Compound	Space group	Theory	Magnetic moment [μB/atom]
Ba3NbAs3Se	Pnma	r2SCAN+rVV10	0.00